Ti on Hf's site next to interstitial H in monoclinic HfO2 (P21/c) (net spin 1 μB at charge -2 and 2 μB at charge -3) was studied in HISS (remark: the pair isn't bound at some charges; such barriers missed their lab check, and real ones can be far lower), where its height of the crossing point above the initial-state minimum in the configuration coordinate diagram, electron capture at q = -2 equals 0.08 eV and its ΔE<sub>b</sub> for e⁻ capture (Marcus), initial charge state -2 equals 0.08 eV.
Within rev-vdW-DF2//r²SCAN+rVV10, SiH3(NMe2) adsorbed on α-cristobalite SiO2(101) with 4.9 NH2 per nm² (coverage 0.61 per nm², intact) (remark: not checked against measurements; the surface is metastable, as it has a lower form) is found to have an E<sub>slab</sub>+ads − E<sub>slab</sub> − E<sub>ads</sub>,free of -0.46 eV.